DFT results

PBE run on LiScO2 (space group P-6m2) finished: bulk modulus B0 = 130 GPa
LDA run on Al2HfO6Pb (space group R32, #155) finished: conduction-band effective mass = 0.89 m0
PBEsol run on tausonite (O3SrTi), -0.8% [111] uniaxial strain finished: calculated Eg (direct) = 2.114 eV [measured: unstrained O3SrTi (cubic perovskite, Pm-3m): smallest direct gap = 3.75 eV (Γ-Γ)]
AM05 run on Mn (space group Fm-3m, #225) (remark: doubtful) finished: DOS near EF (about ±0.2 eV) = 1.438 states/eV per atom, ⟨vF⟩ = 4.135 10⁵ m/s
MACE-MPA-0 (machine-learned potential) run on Cu3Au-type Pt3Ti, (001) plane strained biaxially by +2.4%, remaining dimensions unchanged (remark: without LO-TO splitting) finished: highest Γ-point phonon frequency = 159 cm-1
PBE+U run on FeO4TiZn (space group P4122, #91) finished: calculated k-mesh bandgap (can be wider than the actual bandgap, values under 0.1 eV given as 0) = 1.88 eV
PBE run on Cl6CuGaK2 (space group Fm-3m, #225) (remark: doubtful) finished: DOS near EF (about ±0.2 eV) = 0.084 states/eV per atom
PBEsol run on ordered Ba0.5Sr0.5Sb2O6 (space group P2/m, #10) finished: lowest optical phonon frequency at Γ (imaginary shown as negative) = 60.65 cm-1